Calculated properties

Q: What does r2SCAN give for Ni12GeB5 [No. 71]?
A: The interband ε2 at 0.5 eV is 122, the interband ε2 at 0.75 eV is 78, the interband ε2 at 1 eV is 45, the interband ε2 at 1.25 eV is 31, the interband ε2 at 1.5 eV is 27 and the interband ε2 at 2 eV is 20.

Task: estimate the r2SCAN result for PtCu2Au3 intermetallic [No. 12].
Answer: interband ε2 at 0.5 eV 100, interband ε2 at 0.75 eV 43, interband ε2 at 1 eV 22, interband ε2 at 1.25 eV 22, interband ε2 at 1.5 eV 20 and interband ε2 at 2 eV 14

Q: What does r2SCAN give for BaRhCuSb2 [P4/nmm]?
A: The interband ε2 at 0.5 eV is 42, the interband ε2 at 0.75 eV is 29, the interband ε2 at 1 eV is 19, the interband ε2 at 1.25 eV is 15, the interband ε2 at 1.5 eV is 11 and the interband ε2 at 2 eV is 7.6.

Q: What does r2SCAN+rVV10 give for Y2InBi intermetallic [No. 63]?
A: The interband ε2 at 0.5 eV is 14, the interband ε2 at 0.75 eV is 12, the interband ε2 at 1 eV is 15, the interband ε2 at 1.25 eV is 15, the interband ε2 at 1.5 eV is 15 and the interband ε2 at 2 eV is 14.

Q: What does r2SCAN give for AuSn2 intermetallic [No. 140]?
A: The interband ε2 at 0.5 eV is 85, the interband ε2 at 0.75 eV is 80, the interband ε2 at 1 eV is 67, the interband ε2 at 1.25 eV is 53, the interband ε2 at 1.5 eV is 49 and the interband ε2 at 2 eV is 30.

Q: What does r2SCAN give for Fe6Ga2C [P4/mmm]?
A: The interband ε2 at 0.5 eV is 45, the interband ε2 at 0.75 eV is 44, the interband ε2 at 1 eV is 38, the interband ε2 at 1.25 eV is 32, the interband ε2 at 1.5 eV is 23 and the interband ε2 at 2 eV is 20.

Task: estimate the r2SCAN result for Ti2WZn intermetallic [No. 123].
Answer: interband ε2 at 0.5 eV 62, interband ε2 at 0.75 eV 33, interband ε2 at 1 eV 18, interband ε2 at 1.25 eV 20, interband ε2 at 1.5 eV 25 and interband ε2 at 2 eV 22

Q: What does r2SCAN+rVV10 give for TlMo3Te3 [P63/m]?
A: The interband ε2 at 0.5 eV is 0.04, the interband ε2 at 0.75 eV is 0.80, the interband ε2 at 1 eV is 1.5, the interband ε2 at 1.25 eV is 4.6, the interband ε2 at 1.5 eV is 6.3 and the interband ε2 at 2 eV is 13.

Q: What does r2SCAN give for Ti3Fe2Cu intermetallic [No. 123]?
A: The interband ε2 at 0.5 eV is 34, the interband ε2 at 0.75 eV is 33, the interband ε2 at 1 eV is 25, the interband ε2 at 1.25 eV is 20, the interband ε2 at 1.5 eV is 21 and the interband ε2 at 2 eV is 19.

Task: estimate the r2SCAN result for CoSnGe [F-43m].
Answer: interband ε2 at 0.5 eV 35, interband ε2 at 0.75 eV 23, interband ε2 at 1 eV 19, interband ε2 at 1.25 eV 16, interband ε2 at 1.5 eV 14 and interband ε2 at 2 eV 23

Q: What does r2SCAN give for RhPd2In6 intermetallic [No. 164]?
A: The interband ε2 at 0.5 eV is 41, the interband ε2 at 0.75 eV is 26, the interband ε2 at 1 eV is 22, the interband ε2 at 1.25 eV is 11, the interband ε2 at 1.5 eV is 7.8 and the interband ε2 at 2 eV is 8.3.

Task: estimate the r2SCAN result for Mg3Zn2In intermetallic [No. 65].
Answer: interband ε2 at 0.5 eV 122, interband ε2 at 0.75 eV 70, interband ε2 at 1 eV 27, interband ε2 at 1.25 eV 16, interband ε2 at 1.5 eV 10 and interband ε2 at 2 eV 12

Task: estimate the r2SCAN result for CuAuSn intermetallic [No. 139].
Answer: interband ε2 at 3 eV 9.1 and interband ε2 at 5 eV 4.4

Task: estimate the r2SCAN result for SrMgAu2Sn [I-4m2].
Answer: interband ε2 at 3 eV 9.3 and interband ε2 at 5 eV 4.9

Task: estimate the r2SCAN result for MnCuZnGa [Pmmm].
Answer: interband ε2 at 3 eV 17 and interband ε2 at 5 eV 7.6

Q: What does r2SCAN give for PdAg2Au3 intermetallic [No. 11]?
A: The interband ε2 at 0.5 eV is 64, the interband ε2 at 0.75 eV is 31, the interband ε2 at 1 eV is 18, the interband ε2 at 1.25 eV is 11, the interband ε2 at 1.5 eV is 10 and the interband ε2 at 2 eV is 10.

Task: estimate the r2SCAN result for Ba2AuZn4Ge3 [P-4m2].
Answer: interband ε2 at 3 eV 16 and interband ε2 at 5 eV 6.8

Q: What does r2SCAN+rVV10 give for Ba2PdBi3 [Pmm2]?
A: The interband ε2 at 3 eV is 8.6 and the interband ε2 at 5 eV is 6.5.

Q: What does r2SCAN give for Pd5Sb2 [P63cm]?
A: The interband ε2 at 3 eV is 9.3 and the interband ε2 at 5 eV is 6.9.

Q: What does r2SCAN give for HfTiPd4Al2 intermetallic [No. 187]?
A: The interband ε2 at 3 eV is 13 and the interband ε2 at 5 eV is 6.5.

Task: estimate the r2SCAN+rVV10 result for Tl3AsPo3 [No. 160].
Answer: interband ε2 at 3 eV 16 and interband ε2 at 5 eV 8.1

Task: estimate the r2SCAN result for LaHfPt2Al [I-4m2].
Answer: interband ε2 at 3 eV 8.7 and interband ε2 at 5 eV 7.7

Q: What does r2SCAN give for Mg3Sn5 intermetallic [No. 123]?
A: The interband ε2 at 3 eV is 9.7 and the interband ε2 at 5 eV is 2.0.

Task: estimate the r2SCAN result for Pt3AuZn2 intermetallic [No. 123].
Answer: interband ε2 at 0.5 eV 32, interband ε2 at 0.75 eV 19, interband ε2 at 1 eV 17, interband ε2 at 1.25 eV 15, interband ε2 at 1.5 eV 14 and interband ε2 at 2 eV 18